DFT results

compound	symmetry	theory	bulk modulus B_0 [GPa]
CuTa3	P4/mmm, tetragonal	PET-OMat-S (machine-learned potential)	181
Al4P2AsSb	R3m, rhombohedral	DFT (PBEsol)	72